- Pt7Au2 (P-31m), (0001) surface, 13.7 Å film: PET-MAD-S 1.6 (machine-learned potential) surface formation energy 1.54 J m⁻²
- Au2 Bi1 Pd2 (100) surface (P4/mbm), 3.6 Å thin film: hybrid DFT (HSE06) (remark: doubtful: it includes the strain energy of another functional's geometry) surface formation energy 1.06 J m⁻²
- In8 Mg1 (001) surface (I4/mmm), 4.9 Å thin film: WC (remark: doubtful: it includes the strain energy of another functional's geometry) surface formation energy 0.55 J m⁻²
- lithium metazirconate (010) surface (Cmmm), 9.5 Å thin film: rigid-ion Morse (force field) surface formation energy 0.73 J m⁻²
- Mn1 Pd1 S2 (112̄0) surface (R3̄m), 6.2 Å thin film: vdW-DF2 (remark: doubtful: it includes the strain energy of another functional's geometry) surface formation energy 0.54 J m⁻²
- Eu1 Li1 O2 (100) surface (Pnma), 5.6 Å thin film: CHGNet 0.3.0 (machine-learned potential) surface formation energy 0.86 J m⁻²
- Ca1 Mg3 (101̄1) surface (P6₃/mmc), 15.7 Å thin film: MEAM (force field) surface formation energy 0.62 J m⁻²
- Ir4 Pd1 Sc5 (110) surface (P4/mmm), 4.5 Å thin film: PET-OMAD-S (machine-learned potential) surface formation energy 1.66 J m⁻²